Calculated properties

formula	space group	system	method	remark	result
hafnium silicate (HfSiO4)	No. 141	pair made of a phosphorus substitutional on silicon and a fluorine substitutional on oxygen, charge -4, C1 symmetry, local vibrational mode: the 2nd highest of 3, mostly of atoms other than the defect's P and F, in a phonon gap	r²SCAN	its lab check passed, but had no case like this; may lie within the host's longitudinal optical band	harmonic vibrational wavenumber 707 1/cm
(101)-oriented alpha-cristobalite SiO2 with a silanol number of 4.9 OH/nm2 (all single silanols)	-	reaction O-GeH3* + NH3 → O-GeH2(NH2)* + H2 (co-reactant's ligand exchange; following O-H* + Ge2H6 → O-GeH3* + GeH4; the grafted Ge is bonded to one O of the surface; GeH3 = germyl), periodic cell with a 1.63 nm² cross section	transition-state theory on HSE06-D3(BJ)//r²SCAN+rVV10	r2SCAN+rVV10 missed its lab check on barriers	log10 of the gas-surface reaction rate per available site (s⁻¹) at a reactant partial pressure of 1 Torr and 100 °C -13.9; log10 of the gas-surface reaction rate per available site (s⁻¹) at a reactant partial pressure of 1 Torr and 200 °C -10.9; log10 of the gas-surface reaction rate per available site (s⁻¹) at a reactant partial pressure of 1 Torr and 300 °C -8.9; log10 of the gas-surface reaction rate per available site (s⁻¹) at a reactant partial pressure of 1 Torr and 400 °C -7.5; lg(k/s⁻¹) for passage over the barrier from the adsorbed state at 100 °C -12.8; lg(k/s⁻¹) for passage over the barrier from the adsorbed state at 200 °C -7.9
amorphous In-Ga-Zn oxide (In:Ga:Zn = 1:1:2)	-	Zn atom (neighbours O at 2.00, 2.07, 2.15 and 2.34 Å; H at 1.64 Å; nearest metal In at 3.02 Å; 1.64 Å from the defect) at an O vacancy holding one H (charge -1; as H on metal; the missing O was bonded to 1 In and 3 Zn; nearest metals Zn at 1.7 Å, In at 1.8 Å, Zn at 2.2 Å, Zn at 2.5 Å and Zn at 3.5 Å)	LAK on r²SCAN geometries	such values missed their lab check; a learned potential made the glass; it may ionize in a larger cell; metals trap two of the electrons, and in HSE06 such forms are almost never as stable as charge +1	QCC C_Q for Zn-67 -18.7 MHz; asymmetry ηQ of the quadrupole coupling tensor 0.39
W2N	I41/amd	Ni migration by the interstitial mechanism	HSE06 on r²SCAN geometries	not checked against measurements; the host's order may not be its lowest; a lower, disordered structure isn't counted; a hybrid on so coarse a k-mesh is unreliable in a metal	Em (3D) 2.24 eV
baddeleyite-type hafnia	-	pair made of lithium in an interstitial position and a titanium substitutional on hafnium, charge 0, spin 1/2, about C1 symmetry, nucleus: Hf with 7 O at 2.04 to 2.25 Å, 3.37 Å from the atom with the most spin	HSE	-	site spin magnetisation (Voronoi-cell integration) 0.002 electrons; d-orbital spin population in the atom's PAW sphere 0.001 electrons
amorphous InGaZnO_x (In/Ga/Zn molar ratio 2/1/1)	-	In atom (bonded to 6 O; 3.98 Å from the defect) at interstitial H (charge -1; as a hydroxyl; nearest metals Zn at 2.4 Å, Zn at 2.4 Å, Ga at 2.8 Å, In at 2.9 Å and Ga at 3.0 Å)	HSE06 on r²SCAN geometries	such values missed their lab check, which had only other elements; a learned potential made the glass; it may ionize in a larger cell; metals trap two of the electrons, and in HSE06 such forms are almost never as stable as charge +1	quadrupole coupling constant C_Q of ¹¹⁵In 250 MHz
otherwise H-terminated Si(001)-2×1	-	band of the Si-H stretch of SiH3 bonded to Si (mixed with the Si-H stretch of SiH3 bonded to C; one mode per cell) at the reacting site after the step Si2H6(g) → SiH3* + SiH3* (at the two atoms of one dimer (bare Si and bare C)), lateral cell size 2.4 nm²	r²SCAN+rVV10	the product may have lower forms	ω_harm 2203 1/cm; anharmonic wavenumber ν̃_anh (Morse approximation) 2126 1/cm; harmonic vibrational frequency upon H-to-D isotopic substitution 1588 1/cm
amorphous In-Zn mixed oxide with a molar In-to-Zn ratio of 1:5	-	O atom (bonded to 1 In and 3 Zn; 2.56 Å from the defect) at interstitial H (charge -1; as H on metal; nearest metals Zn at 1.7 Å, Zn at 1.7 Å, Zn at 2.6 Å, In at 2.6 Å and In at 3.3 Å)	HSE06 on r²SCAN geometries	such values missed their lab check; a learned potential made the glass; usually not the lowest form at this charge; the sign means little, as η is near 1	C_Q(¹⁷O) -4.05 MHz
H interstitial within a freestanding 1T-HfSe2 monolayer	-	-	r²SCAN+rVV10	depends on the cell's size; the same atoms are lower as another defect; not checked against measurements	binding energy of the free neutral atom to the sheet (positive if bound) 0.88 eV
amorphous InGaZnO_x (In/Ga/Zn molar ratio 1/2/1)	-	O atom (bonded to 1 In, 2 Ga and 1 Zn; 3.61 Å from the defect) at interstitial H (charge -1; as H on metal; nearest metals Zn at 1.7 Å, Ga at 1.9 Å, Zn at 2.4 Å, Ga at 2.5 Å and In at 3.4 Å)	r²SCAN	such values missed their lab check; a learned potential made the glass; usually not the lowest form at this charge	C_Q(¹⁷O) -2.44 MHz; asymmetry ηQ of the quadrupole coupling tensor 0.55
V_Ga + H near the Al2SiO5/GaN(0001) interface	-	3.5 Å deep in GaN, interface 1, Ga-face (0001) GaN/Al2SiO5	HSE	one site in one model; the defect moves or rebonds away from this site; includes a wider rearrangement of the stack; an unsure charge correction; not checked against measurements	energy released on binding a free H atom, with the defect in charge state +4 both before and after 3.82 eV; energy released on binding a free H atom, with the defect in charge state +3 both before and after 3.94 eV; E_bind(H) (relative to the isolated atom, εF at the VBM of GaN, positive if exothermic) 3.82 eV; H binding energy Eb (free-atom reference, positive if bound, EF at GaN midgap) 3.92 eV
amorphous InGaZnO4 bearing 6.9 OH groups per square nanometer	-	Sn atom (in Br2HOSn; bonded to O and 2 Br, and to 3 O of the surface) of the adsorbed product of the step O-SnBr3* + H2O → O-SnBr2(OH)* + HBr (earlier: SnBr4 binds at O-H and loses Br as HBr), areal coverage of 0.86 per square nanometer	HSE06 ΔSCF on r²SCAN+rVV10 geometries	not checked against measurements; one small patch, and a learned potential made the glass; the surface is metastable, as it has a lower form; the product may have lower forms	Sn 3d5/2 binding energy shift relative to Sn bonded to 4 Br in gas-phase SnBr4 -2.60 eV